Simulation summary

Formula	Symmetry	System	Functional	Result
SnWO₅	Pm	-2.4% strain applied along the [001] axis	SevenNet-l3i5 (machine-learned potential)	volume 14 Å³ per atom
BiSc₂InN₄	P4/mmm	under biaxial strain of +2% in the (001) plane	GGA-PBEsol	lattice constant a 4.770 Å; lattice constant c 4.660 Å; density 7.357 g/cm³; mean distance to the nearest neighbour 2.330 Å; shortest distance from Sc to its first shell of neighbours 2.330 Å; longest distance from Sc to its first shell of neighbours 2.385 Å